At the a collision-limit estimate on ωB97M-V//PBE0-D3(BJ) level, the gas-phase reaction ZnMe(OtBu) → ZnMe + OtBu (remark: not checked against measurements; unsure, as CCSD(T) disagrees) shows a log10 of the upper-bound first-order rate constant (s⁻¹) in the high-pressure limit at 200 °C of -22.8, a log10 of the upper-bound first-order rate constant (s⁻¹) in the high-pressure limit at 300 °C of -15.7 and a log10 of the upper-bound first-order rate constant (s⁻¹) in the high-pressure limit at 400 °C of -10.6.

According to a collision-limit estimate on PBE0-D3(BJ), the gas-phase reaction S(OMe)2 → S(OMe) + OMe (remark: not checked against measurements) has a log10 of the upper-bound first-order rate constant (s⁻¹) in the high-pressure limit at 200 °C of -8.6, a log10 of the upper-bound first-order rate constant (s⁻¹) in the high-pressure limit at 300 °C of -3.8 and a log10 of the upper-bound first-order rate constant (s⁻¹) in the high-pressure limit at 400 °C of -0.4.

At the a collision-limit estimate on PBE0-D3(BJ) level, the gas-phase reaction YCl → Y + Cl (remark: not checked against measurements) shows a log10 of the upper-bound first-order rate constant (s⁻¹) in the high-pressure limit at 200 °C of -40.4, a log10 of the upper-bound first-order rate constant (s⁻¹) in the high-pressure limit at 300 °C of -30.7 and a log10 of the upper-bound first-order rate constant (s⁻¹) in the high-pressure limit at 400 °C of -23.9.

According to a collision-limit estimate on PBE0-D3(BJ), the gas-phase reaction LuH3 → LuH2 + H (remark: not checked against measurements) has a log10 of the upper-bound first-order rate constant (s⁻¹) in the high-pressure limit at 200 °C of -15.3, a log10 of the upper-bound first-order rate constant (s⁻¹) in the high-pressure limit at 300 °C of -9.8 and a log10 of the upper-bound first-order rate constant (s⁻¹) in the high-pressure limit at 400 °C of -5.9.

According to a collision-limit estimate on r2SCAN-D4//PBE0-D3(BJ), the gas-phase reaction SiI4 → SiI3 + I (remark: not checked against measurements) has a log10 of the upper-bound first-order rate constant (s⁻¹) in the high-pressure limit at 200 °C of -10.0, a log10 of the upper-bound first-order rate constant (s⁻¹) in the high-pressure limit at 300 °C of -5.1 and a log10 of the upper-bound first-order rate constant (s⁻¹) in the high-pressure limit at 400 °C of -1.7.

According to a collision-limit estimate on ωB97M(2)//PBE0-D3(BJ), the gas-phase reaction In(hmds)3 → In(hmds)2 + hmds (hmds: bis(trimethylsilyl)amido) (remark: not checked against measurements) has a log10 of the upper-bound first-order rate constant (s⁻¹) in the high-pressure limit at 200 °C of -15.0, a log10 of the upper-bound first-order rate constant (s⁻¹) in the high-pressure limit at 300 °C of -8.3 and a log10 of the upper-bound first-order rate constant (s⁻¹) in the high-pressure limit at 400 °C of -3.5.

At the a collision-limit estimate on ωB97M-V//PBE0-D3(BJ) level, the gas-phase reaction InMe(OMe)2 → In(OMe)2 + Me (remark: not checked against measurements) shows a log10 of the upper-bound first-order rate constant (s⁻¹) in the high-pressure limit at 200 °C of -11.7, a log10 of the upper-bound first-order rate constant (s⁻¹) in the high-pressure limit at 300 °C of -6.6 and a log10 of the upper-bound first-order rate constant (s⁻¹) in the high-pressure limit at 400 °C of -3.1.

According to a collision-limit estimate on PBE0-D3(BJ), the gas-phase reaction Co(CO)2(NO)(thf) → Co(CO)(NO)(thf) + CO (thf: tetrahydrofuran) (remark: not checked against measurements; the functionals disagree widely) has a log10 of the upper-bound first-order rate constant (s⁻¹) in the high-pressure limit at 200 °C of 5.0, a log10 of the upper-bound first-order rate constant (s⁻¹) in the high-pressure limit at 300 °C of 7.3 and a log10 of the upper-bound first-order rate constant (s⁻¹) in the high-pressure limit at 400 °C of 8.8.

According to a collision-limit estimate on ωB97M(2)//PBE0-D3(BJ), the gas-phase reaction TiCp2Br2 → TiCp2Br + Br (remark: not checked against measurements) has a log10 of the upper-bound first-order rate constant (s⁻¹) in the high-pressure limit at 200 °C of -12.0, a log10 of the upper-bound first-order rate constant (s⁻¹) in the high-pressure limit at 300 °C of -6.9 and a log10 of the upper-bound first-order rate constant (s⁻¹) in the high-pressure limit at 400 °C of -3.3.

According to a collision-limit estimate on ωB97M(2)//PBE0-D3(BJ), the gas-phase reaction [Cd(OMe)2]2 → 2 Cd(OMe)2 (remark: not checked against measurements) has a log10 of the upper-bound first-order rate constant (s⁻¹) in the high-pressure limit at 200 °C of 1.0, a log10 of the upper-bound first-order rate constant (s⁻¹) in the high-pressure limit at 300 °C of 4.0 and a log10 of the upper-bound first-order rate constant (s⁻¹) in the high-pressure limit at 400 °C of 6.2.

According to a collision-limit estimate on ωB97M(2)//PBE0-D3(BJ), the gas-phase reaction MoF5(OiPr) → MoF5 + OiPr (remark: not checked against measurements) has a log10 of the upper-bound first-order rate constant (s⁻¹) in the high-pressure limit at 200 °C of -11.9, a log10 of the upper-bound first-order rate constant (s⁻¹) in the high-pressure limit at 300 °C of -6.3 and a log10 of the upper-bound first-order rate constant (s⁻¹) in the high-pressure limit at 400 °C of -2.4.

According to a collision-limit estimate on r2SCAN-D4//PBE0-D3(BJ), the gas-phase reaction TaCl2(OiPr)3 → TaCl(OiPr)3 + Cl (remark: not checked against measurements) has a log10 of the upper-bound first-order rate constant (s⁻¹) in the high-pressure limit at 200 °C of -31.3, a log10 of the upper-bound first-order rate constant (s⁻¹) in the high-pressure limit at 300 °C of -22.8 and a log10 of the upper-bound first-order rate constant (s⁻¹) in the high-pressure limit at 400 °C of -16.8.

At the a collision-limit estimate on CCSD(T)//PBE0-D3(BJ) level, the gas-phase reaction RuF3 → RuF2 + F (remark: not checked against measurements; spin-orbit coupling is treated only roughly) shows a log10 of the upper-bound first-order rate constant (s⁻¹) in the high-pressure limit at 200 °C of -17.5, a log10 of the upper-bound first-order rate constant (s⁻¹) in the high-pressure limit at 300 °C of -11.7 and a log10 of the upper-bound first-order rate constant (s⁻¹) in the high-pressure limit at 400 °C of -7.7.

At the a collision-limit estimate on ωB97M(2)//PBE0-D3(BJ) level, the gas-phase reaction BiCl2(NHMe) → BiCl2 + NHMe (remark: not checked against measurements) shows a log10 of the upper-bound first-order rate constant (s⁻¹) in the high-pressure limit at 200 °C of -5.1, a log10 of the upper-bound first-order rate constant (s⁻¹) in the high-pressure limit at 300 °C of -1.0 and a log10 of the upper-bound first-order rate constant (s⁻¹) in the high-pressure limit at 400 °C of 2.0.

According to a collision-limit estimate on ωB97M(2)//PBE0-D3(BJ), the gas-phase reaction Ru(hfac)3 → Ru(hfac)2 + hfac (hfac: hexafluoroacetylacetonato) (remark: not checked against measurements) has a log10 of the upper-bound first-order rate constant (s⁻¹) in the high-pressure limit at 200 °C of -17.8, a log10 of the upper-bound first-order rate constant (s⁻¹) in the high-pressure limit at 300 °C of -10.8 and a log10 of the upper-bound first-order rate constant (s⁻¹) in the high-pressure limit at 400 °C of -6.0.

At the a collision-limit estimate on ωB97M(2)//PBE0-D3(BJ) level, the gas-phase reaction CuCl(NCMe) → CuCl + MeCN (NCMe: acetonitrile) (remark: not checked against measurements) shows a log10 of the upper-bound first-order rate constant (s⁻¹) in the high-pressure limit at 200 °C of -3.6, a log10 of the upper-bound first-order rate constant (s⁻¹) in the high-pressure limit at 300 °C of 0.1 and a log10 of the upper-bound first-order rate constant (s⁻¹) in the high-pressure limit at 400 °C of 2.7.

At the a collision-limit estimate on PBE0-D3(BJ) level, the gas-phase reaction SbEt2 → SbEt + Et (remark: not checked against measurements) shows a log10 of the upper-bound first-order rate constant (s⁻¹) in the high-pressure limit at 200 °C of -3.0, a log10 of the upper-bound first-order rate constant (s⁻¹) in the high-pressure limit at 300 °C of 0.9 and a log10 of the upper-bound first-order rate constant (s⁻¹) in the high-pressure limit at 400 °C of 3.7.

At the a collision-limit estimate on ωB97M(2)//PBE0-D3(BJ) level, the gas-phase reaction SiMe3(SiCl3) → SiMe3 + SiCl3 (remark: not checked against measurements) shows a log10 of the upper-bound first-order rate constant (s⁻¹) in the high-pressure limit at 200 °C of -19.3, a log10 of the upper-bound first-order rate constant (s⁻¹) in the high-pressure limit at 300 °C of -12.5 and a log10 of the upper-bound first-order rate constant (s⁻¹) in the high-pressure limit at 400 °C of -7.7.

According to a collision-limit estimate on ωB97M(2)//PBE0-D3(BJ), the gas-phase reaction AuCl(C2H4) → AuCl + C2H4 (remark: not checked against measurements) has a log10 of the upper-bound first-order rate constant (s⁻¹) in the high-pressure limit at 200 °C of -4.7, a log10 of the upper-bound first-order rate constant (s⁻¹) in the high-pressure limit at 300 °C of -0.8 and a log10 of the upper-bound first-order rate constant (s⁻¹) in the high-pressure limit at 400 °C of 1.9.

According to a collision-limit estimate on r2SCAN-D4//PBE0-D3(BJ), the gas-phase reaction Ga(OEt)3 → Ga(OEt)2 + OEt (remark: not checked against measurements) has a log10 of the upper-bound first-order rate constant (s⁻¹) in the high-pressure limit at 200 °C of -16.5, a log10 of the upper-bound first-order rate constant (s⁻¹) in the high-pressure limit at 300 °C of -10.0 and a log10 of the upper-bound first-order rate constant (s⁻¹) in the high-pressure limit at 400 °C of -5.4.

At the a collision-limit estimate on ωB97M-V//PBE0-D3(BJ) level, the gas-phase reaction PbF2 → PbF + F (remark: not checked against measurements; spin-orbit coupling is treated only roughly) shows a log10 of the upper-bound first-order rate constant (s⁻¹) in the high-pressure limit at 200 °C of -31.1, a log10 of the upper-bound first-order rate constant (s⁻¹) in the high-pressure limit at 300 °C of -22.9 and a log10 of the upper-bound first-order rate constant (s⁻¹) in the high-pressure limit at 400 °C of -17.1.

According to a collision-limit estimate on r2SCAN-D4//PBE0-D3(BJ), the gas-phase reaction BMe2(OtBu) → BMe(OtBu) + Me (remark: not checked against measurements) has a log10 of the upper-bound first-order rate constant (s⁻¹) in the high-pressure limit at 200 °C of -23.4, a log10 of the upper-bound first-order rate constant (s⁻¹) in the high-pressure limit at 300 °C of -16.1 and a log10 of the upper-bound first-order rate constant (s⁻¹) in the high-pressure limit at 400 °C of -10.9.

According to a collision-limit estimate on ωB97M(2)//PBE0-D3(BJ), the gas-phase reaction SiH3(hmds) → SiH3 + hmds (hmds: bis(trimethylsilyl)amido) (remark: not checked against measurements) has a log10 of the upper-bound first-order rate constant (s⁻¹) in the high-pressure limit at 200 °C of -30.5, a log10 of the upper-bound first-order rate constant (s⁻¹) in the high-pressure limit at 300 °C of -21.8 and a log10 of the upper-bound first-order rate constant (s⁻¹) in the high-pressure limit at 400 °C of -15.7.

At the a collision-limit estimate on CCSD(T)//PBE0-D3(BJ) level, the gas-phase reaction SrI2 → SrI + I (remark: not checked against measurements) shows a log10 of the upper-bound first-order rate constant (s⁻¹) in the high-pressure limit at 200 °C of -22.5, a log10 of the upper-bound first-order rate constant (s⁻¹) in the high-pressure limit at 300 °C of -15.8 and a log10 of the upper-bound first-order rate constant (s⁻¹) in the high-pressure limit at 400 °C of -11.1.

At the a collision-limit estimate on CCSD(T)//PBE0-D3(BJ) level, the gas-phase reaction NiCl2(cod) → NiCl(cod) + Cl (cod: 1,5-cyclooctadiene) (remark: not checked against measurements; a ground state's spin is unsure) shows a log10 of the upper-bound first-order rate constant (s⁻¹) in the high-pressure limit at 200 °C of -8.3, a log10 of the upper-bound first-order rate constant (s⁻¹) in the high-pressure limit at 300 °C of -3.9 and a log10 of the upper-bound first-order rate constant (s⁻¹) in the high-pressure limit at 400 °C of -0.9.

At the a collision-limit estimate on r2SCAN-D4//PBE0-D3(BJ) level, the gas-phase reaction Zr(SiH3)Cl3 → ZrCl3 + SiH3 (remark: not checked against measurements) shows a log10 of the upper-bound first-order rate constant (s⁻¹) in the high-pressure limit at 200 °C of -6.0, a log10 of the upper-bound first-order rate constant (s⁻¹) in the high-pressure limit at 300 °C of -1.9 and a log10 of the upper-bound first-order rate constant (s⁻¹) in the high-pressure limit at 400 °C of 1.1.

According to a collision-limit estimate on CCSD(T)//PBE0-D3(BJ), the gas-phase reaction ZrFCl3 → ZrFCl2 + Cl (remark: not checked against measurements) has a log10 of the upper-bound first-order rate constant (s⁻¹) in the high-pressure limit at 200 °C of -35.2, a log10 of the upper-bound first-order rate constant (s⁻¹) in the high-pressure limit at 300 °C of -26.1 and a log10 of the upper-bound first-order rate constant (s⁻¹) in the high-pressure limit at 400 °C of -19.7.

At the a collision-limit estimate on r2SCAN-D4//PBE0-D3(BJ) level, the gas-phase reaction ReCp(CO)2(PF3) → ReCp(CO)2 + PF3 (remark: not checked against measurements) shows a log10 of the upper-bound first-order rate constant (s⁻¹) in the high-pressure limit at 200 °C of -13.3, a log10 of the upper-bound first-order rate constant (s⁻¹) in the high-pressure limit at 300 °C of -7.7 and a log10 of the upper-bound first-order rate constant (s⁻¹) in the high-pressure limit at 400 °C of -3.8.

According to a collision-limit estimate on PBE0-D3(BJ), the gas-phase reaction Si(NC4H8)(OMe)3 → Si(OMe)3 + NC4H8 (NC4H8: pyrrolidino) (remark: not checked against measurements) has a log10 of the upper-bound first-order rate constant (s⁻¹) in the high-pressure limit at 200 °C of -24.1, a log10 of the upper-bound first-order rate constant (s⁻¹) in the high-pressure limit at 300 °C of -16.4 and a log10 of the upper-bound first-order rate constant (s⁻¹) in the high-pressure limit at 400 °C of -11.0.

According to a collision-limit estimate on ωB97M(2)//PBE0-D3(BJ), the gas-phase reaction Ge(SH)4 → Ge(SH)3 + SH (remark: not checked against measurements) has a log10 of the upper-bound first-order rate constant (s⁻¹) in the high-pressure limit at 200 °C of -15.8, a log10 of the upper-bound first-order rate constant (s⁻¹) in the high-pressure limit at 300 °C of -9.9 and a log10 of the upper-bound first-order rate constant (s⁻¹) in the high-pressure limit at 400 °C of -5.7.

According to a collision-limit estimate on ωB97M-V//PBE0-D3(BJ), the gas-phase reaction Si(OMe)3(Me-amd) → Si(OMe)2(Me-amd) + OMe (Me-amd: N,N'-dimethylacetamidinato) (remark: not checked against measurements) has a log10 of the upper-bound first-order rate constant (s⁻¹) in the high-pressure limit at 200 °C of -31.0, a log10 of the upper-bound first-order rate constant (s⁻¹) in the high-pressure limit at 300 °C of -22.2 and a log10 of the upper-bound first-order rate constant (s⁻¹) in the high-pressure limit at 400 °C of -16.0.

At the a collision-limit estimate on r2SCAN-D4//PBE0-D3(BJ) level, the gas-phase reaction TaCl4(NH2) → TaCl4 + NH2 (remark: not checked against measurements) shows a log10 of the upper-bound first-order rate constant (s⁻¹) in the high-pressure limit at 200 °C of -19.5, a log10 of the upper-bound first-order rate constant (s⁻¹) in the high-pressure limit at 300 °C of -12.9 and a log10 of the upper-bound first-order rate constant (s⁻¹) in the high-pressure limit at 400 °C of -8.3.